Compound  Symmetry  Case  Theory  Remark  Result
the reaction Rh(hfac)(CO)2* → Rh(CF3C(O)CC(CF3)O)(CO)2* + H* on Rh(211) precovered with 4.5 Si per nm²  -  1.78 nm² cell, hfac: hexafluoroacetylacetonate  rev-vdW-DF2  -  TS C···H distance (bond cleavage) 1.56 Å; abs(ν$_{imag}$) at the TS, rigid slab 884 cm^-1; net adsorbate charge at the transition state from Bader analysis -2.36 e; zero-point energy correction to the forward activation energy -0.17 eV
a-GaZnO (Ga:Zn = 1:1)  -  10 O atoms (those within 4 Å of the defect) at an O vacancy (charge +2; the missing O was bonded to 2 Ga and 1 Zn; nearest metals Ga at 1.7 Å, Ga at 2.0 Å, Zn at 2.3 Å, Ga at 2.6 Å and Ga at 2.7 Å)  r²SCAN  not checked against measurements; a learned potential made the glass; without the cell's charged background, about 0.2 eV higher per unit of positive charge  mean initial-state chemical shift in O 1s binding energy with respect to the same sites in the defect-free host 0.34 eV
copper (Cu)  Fm$\bar{3}$m  cleavage through a sheet of Hf on Cu sites in the (100) plane, Hf coverage 3.92 atoms nm⁻² or 1 per 4 primitive 1×1 cells, no net cell charge, cleavage through a 1.79 Å interlayer gap  r2SCAN+rVV10 on r2SCAN geometries  not checked against measurements  relaxed work of separation W$_{sep}$ (both surfaces combined) 4.00 J m-2
gaseous TeCl(NEtMe)  -  name: chloro(ethylmethylamido)tellurium  binary-encounter-Bethe (BEB) theory on G0W0 levels//ωB97X-D3(BJ)  not checked against measurements  incident electron energy at maximum ionization cross section 66 eV
bare TiN(100) surface  -  band of the Mo-Cl stretch of Cl bonded to Mo and Ti (mixed with the motion of the slab's own bonds; 2 modes per cell) at the reacting site after the step MoO2Cl2 → MoO2Cl* + Cl*, 1.2 nm² surface cell  r2SCAN+rVV10  such values missed their lab check in r2SCAN+rVV10; the product may have lower forms; less sure, as it couples to atoms that were held  harmonic freq. (intensity-weighted avg.) 350 cm^-1
amorphous 2:3:1 indium-gallium-zinc oxide  -  O atom (neighbours Ga at 1.81 Å (which has 4 O), Ga at 1.87 Å (4 O), Zn at 1.92 Å (4 O); 2.65 Å from the defect) at an O vacancy (charge 0; the missing O was bonded to 1 In, 2 Ga and 1 Zn; nearest metals In at 1.6 Å, Ga at 1.7 Å, Ga at 2.3 Å, Zn at 2.8 Å and Ga at 3.4 Å), smeared by 1 eV, energy axis anchored to the peak position measured for ZnO  r2SCAN with half a core hole  not checked against measurements; a learned potential made the glass  peak absorption cross section at the oxygen K edge (1st peak out of 3) 1.15 Mb; O K-edge XANES peak height (absolute cross section, 2nd of 3 peaks) 0.94 Mb; O K-edge XANES peak cross-section (peak 3 of 3) 0.49 Mb
amorphous Hf2Si2O5N2  -  reaction Si-N + HBr → Si-Br + H-N of one molecule with one Si-N bond, at one 1.75 Å bond picked for a low transition state and as typical, with the attacked Si bonded to 2 O and 2 N, and the leaving N to 3 Si at angles of 110° and 120° to the bond  r2SCAN+rVV10  not checked against measurements; a learned potential made the glass; other bonds change too; the search is unsure in glasses with a metal  energy of the pre-reaction complex relative to the gas-phase molecule and the bare glass 1.38 eV
amorphous In-Ga-Zn oxide (In:Ga:Zn = 1:1:4)  -  O atom (bonded to 1 In and 3 Zn; 3.74 Å from the defect) at interstitial H (charge -1; as a hydroxyl; nearest metals Zn at 2.3 Å, Zn at 2.5 Å, Zn at 2.5 Å, Zn at 2.6 Å and Zn at 2.9 Å)  r²SCAN  not checked against measurements; a learned potential made the glass; metals trap two of the electrons, and in HSE06 such forms are almost never as stable as charge +1; includes a lasting rearrangement of the glass; without the cell's charged background, about 0.2 eV higher per unit of positive charge; with the core hole its sign may differ  initial-state O 1s core-level binding energy shift relative to the O average in the defect-free film -0.09 eV; initial-state contribution to the O 1s binding energy shift, referenced to the same atom with no defect present -0.01 eV
pristine MgO(100)  -  recoil ejection of Mg from the surface, PKA: Mg, 5 Mg-O bonds to the surface, depth 0.04 Å below the highest atom, polar angle 50° from the outward normal, random unblocked azimuth, 1.41 nm² cell, 0 K  r2SCAN molecular dynamics  not checked against measurements; it probably has to squeeze past another atom; from the kinematics of one elastic head-on hit from behind, so not a sputtering threshold  minimum He ion energy needed to transfer the threshold recoil energy 36.5 eV; minimum Ne ion energy needed to transfer the threshold recoil energy 17.9 eV; minimum Ar ion energy needed to transfer the threshold recoil energy 18.9 eV; minimum Kr ion energy needed to transfer the threshold recoil energy 25.4 eV; minimum Xe ion energy needed to transfer the threshold recoil energy 33.6 eV; critical electron-beam energy for recoil ejection 169 keV
α-AlF$_3$(11$\bar{2}$0)  -  ligand transfer F* + SiCl4 → Cl* + SiFCl3, which hands Cl to a top Al atom (originally bonded to 5 F), 1.39 nm² supercell  ωB97M-V//r2SCAN+rVV10  not checked against measurements  adsorption energy of the reactant in the initial state, negative when bound -0.76 eV; reaction energy from the separated reactants to the separated products -0.28 eV; energy change from the separated reactants to the products as adsorbed, desorption not included -0.85 eV; energy of the desorbed gaseous product relative to its adsorbed state 0.57 eV
the reaction Co(acac)2(g) + 8 O2(g) → Co(s) + 10 CO2(g) + 7 H2(g)  -  acac: acetylacetonate  RPBE//rev-vdW-DF2  this method missed its lab check, putting depositions too far uphill  reaction energy from total electronic energies -30.64 eV; free energy change of the reaction at 200 °C, 1 bar of each gas -36.33 eV; free energy change of the reaction at 300 °C, 1 bar of each gas -37.27 eV; free energy change of the reaction at 400 °C, 1 bar of each gas -38.23 eV
amorphous In-Ga-Zn oxide (In:Ga:Zn = 4:2:3)  -  O atom (neighbours In at 2.04 Å (which has 5 O), In at 2.07 Å (5 O), In at 2.13 Å (5 O); 3.8 Å from the defect) at an O vacancy with one H 2.2 Å away (charge -1; as H on metal; the missing O was bonded to 1 In, 1 Ga and 2 Zn; the metals nearest to the vacant site are Zn at 1.4 Å, Ga at 1.5 Å, Zn at 2.0 Å, In at 2.4 Å and Zn at 3.4 Å)  r²SCAN  such values missed their lab check; a learned potential made the glass; it may ionize in a larger cell; metals trap two of the electrons, and in HSE06 such forms are almost never as stable as charge +1  ¹⁷O quadrupole coupling constant (C_Q) 3.83 MHz; EFG tensor asymmetry 0.73